Calculated properties

transition-state theory on RPBE-D3(0) on r2SCAN+rVV10 geometries run on single H2 molecule on freestanding monolayer h-BN with a pore formed by removing one N atom and its three neighbors and replacing the 6 edge atoms with O (remark: not checked against measurements; rough, by a factor of ten or more; no tunnelling) finished: log10 of the crossing frequency in s⁻¹ through a single pore from the gas at 1 bar, 25 °C = 1.0, log10 of the crossing frequency in s⁻¹ through a single pore from the gas at 1 bar, 400 °C = 4.7
transition-state theory on r2SCAN+rVV10 run on one CH4 molecule on free-standing nanoporous graphene (a C10 unit of two fused rings removed, 8 edge atoms each passivated by one H) (remark: not checked against measurements; rough, by a factor of ten or more; no tunnelling) finished: log10 of the crossing frequency in s⁻¹ through a single pore from the gas at 1 bar, 25 °C = -1.9, per-pore permeation prefactor as log₁₀(A/s⁻¹), from the free gas at 25 °C and 1 bar = 5.4, log10 of the crossing frequency in s⁻¹ through a single pore from the gas at 1 bar, 400 °C = 3.0, per-pore permeation prefactor as log₁₀(A/s⁻¹), from the free gas at 400 °C and 1 bar = 6.2